## Ti2ZrHf2S10, isolated sheet, +0.5% uniaxial strain in its plane, at right angles to a shortest lattice vector
PBEsol results
E_vac − E_VBM: 6.08 eV

## MoSTe, isolated sheet, -1% biaxial strain in its plane
HSE06@PBE results
remark: doubtful
E_vac − E_VBM: 4.64 eV